| formula | system | theory | remark | result |
|---|---|---|---|---|
| α-cristobalite SiO2(101) surface with 4.9 single silanol groups per nm² | band of the Hf-C stretch of CH3 bonded to Hf (mixed with the torsion of OH bonded to Si; one mode per cell) at the reacting site after the step O-H* + HfCp2Me2 → O-Hf(C5H5)2Me* + CH4, A_cell = 1.6 nm² | r2SCAN+rVV10 | such values missed their lab check in r2SCAN+rVV10; the product may have lower forms | wave number (harmonic) 478 cm⁻¹; vibrational wavenumber in the harmonic approximation with hydrogen exchanged for deuterium 429 cm⁻¹ |
| aminated monoclinic HfO2(001), with 3.8 bridging NH2 and 3.8 bridging OH per nm² | band of the bend of OH bonded to three Hf (mixed with the twist of NH2 bonded to two Hf; the lower in wavenumber of 2 such; one mode per cell) at the reacting site after the step N-H* + HfCl4 → N-HfCl3* + HCl, 1.1 nm² cell | r2SCAN+rVV10 | such values missed their lab check in r2SCAN+rVV10; the product may have lower forms | wave number (harmonic) 706 cm⁻¹ |
| β-phase Si3N4 (0001) surface with areal densities of 6.0 OH/nm² and 6.0 NH/nm² | band of the bend of NH bonded to two Si (mixed with the antisymmetric Si-N stretch of NH bonded to two Si; 2 modes per cell) at the reacting site after the step O-H* + HfCl4 → O-HfCl3* + HCl, A_cell = 1.5 nm² | PBEsol | such values missed their lab check in r2SCAN+rVV10; the product may have lower forms | intensity-weighted harmonic frequency ΣI_iω_i/ΣI_i 1149 cm⁻¹ |
| amorphous InGaZnO4 surface with 6.9 OH groups per nm² | band of the Ga-O stretch of OH bonded to Ga (one mode per cell) at the reacting site before the step O-H* + Si2Cl6 → O-Si(SiCl3)Cl2* + HCl (SiCl3 = trichlorosilyl), A_cell = 1.2 nm² | r2SCAN+rVV10 | such values missed their lab check in r2SCAN+rVV10; one small patch, and a learned potential made the glass | wave number (harmonic) 683 cm⁻¹; vibrational wavenumber in the harmonic approximation with hydrogen exchanged for deuterium 668 cm⁻¹ |
| otherwise H-terminated Si(110) | band of the Si-H stretch of SiH bonded to three Si (3 modes per cell) beside the reacting site before the step SiHCl3(g) → SiHCl2* + Cl* (at two bonded surface atoms (bare Si and bare Si)), A_cell = 1.3 nm² | PBEsol | - | intensity-weighted harmonic frequency ΣI_iω_i/ΣI_i 2084 cm⁻¹ |
| adsorbate-free Ru(0001) | band of the bend of CH bonded to two C and Ru (mixed with the C-C stretch of CH bonded to two C and Ru; the 2nd highest in wavenumber of 7 such; 2 modes per cell) at the reacting site after the step RuCp2 → Ru(C5H5)* + C5H5*, A_cell = 1.0 nm² | rev-vdW-DF2 | such values missed their lab check in r2SCAN+rVV10; the product may have lower forms | intensity-weighted harmonic frequency ΣI_iω_i/ΣI_i 1329 cm⁻¹ |